Calculated properties

| Compound | Symmetry | System | Method | Remark | Result | experiment |
|---|---|---|---|---|---|---|
| FLa | No. 225 | - | GGA-PBE | - | net spin moment 0.00 μB/atom | - |
| La3Cu3Sb4 | I-43d | gap: HSE06, wavelength: 589, thickness: 500 | r2SCAN+rVV10 with independent particles and HSE06's gap, where absorption reaches 1 per μm | by direct transitions alone, 0.18 eV above the indirect gap | E(α = 1 μm⁻¹) 0.72 eV | - |
| RbErZnO3 | P63/mmc | - | r²SCAN | 4f moments left out | net spin moment 0.00 μB/atom | - |
| ramsdellite-type O2Ti | - | - | r²SCAN | - | theoretical band-gap energy 2.95 eV | O2Ti (phase not stated): band gap = 3.0 eV (298 K) |
| BaN2Zr | No. 129 | - | r²SCAN | - | V/N 18.3 Å³/atom | - |
| BiIPt | No. 131 | - | r2SCAN+rVV10 | - | V/N 30.9 Å³/atom | - |
| EuS5Zr4 | No. 194 | - | r²SCAN | - | V/N 18.9 Å³/atom | - |
| InMg3NaTe5 | No. 156 | - | r2SCAN+rVV10 | - | V/N 31.9 Å³/atom | - |